Simulation summary

Experimentally, FeGe2 (tetragonal, I4/mcm) at ambient pressure has a density of 7.7 g/cm³. We ran PBEsol on FeGe2 (space group Fmmm, #69) (pressurized to 20 GPa) and found that its lattice constant a is 4.732 Å, its lattice constant b is 7.942 Å, its lattice constant c is 7.958 Å, its density is 8.932 g/cm³, its mean distance to the nearest neighbour is 2.409 Å and its shortest distance from Fe to its first shell of neighbours is 2.366 Å. We ran r²SCAN on a two-dimensional structure of Sb2Se2Te and found that its lattice constant a is 4.118 Å, its mean distance to the nearest neighbour is 2.879 Å, its height between the outermost atoms is 7.144 Å, its shortest distance from Se to its first shell of neighbours is 2.811 Å and its longest distance from Se to its first shell of neighbours is 2.811 Å. When Cu15Al4 (space group P4/mmm, #123) (-3% isotropic strain within the (001) plane) is calculated with r²SCAN, the lattice constant a is 3.514 Å, the lattice constant c is 18.54 Å, the density is 7.698 g/cm³, the mean distance to the nearest neighbour is 2.469 Å, the shortest distance from Cu to its first shell of neighbours is 2.425 Å and the longest distance from Cu to its first shell of neighbours is 2.601 Å. When PdSeS (space group P21/c, #14) (uniaxial strain ∥ [001]: -2%) is calculated with rev-vdW-DF2, the lattice constant a is 5.732 Å, the lattice constant b is 7.782 Å, the lattice constant c is 5.540 Å, the density is 5.846 g/cm³, the mean distance to the nearest neighbour is 2.298 Å and the shortest distance from S to its first shell of neighbours is 2.131 Å.